HSE06 run on fergusonite YNbO4, Nb-site Rh, site fraction 1/4 (remark: doubtful: it includes the strain energy of another functional's geometry) finished: substitution energy = 9.4 eV
PBEsol run on monoclinic Y2IrSi (C2, No. 5), Ir-site Ag, site fraction 1/7 finished: substitution energy = 1.2 eV